vdW-DF-C09 predicts that the (100) surface of Cu2GeSeTe2 (Imm2) (8.5 Å film) (remark: doubtful) has a density of states within about 0.2 eV of the Fermi level of 0.395 states/eV per atom. HSE06 hybrid DFT predicts that a neutral Pt vacancy (site 2 of 5) in NbMnPt14 (P4/mmm) (32-atom cell) (remark: doubtful) has a net spin moment of the cell of 15.29 μB.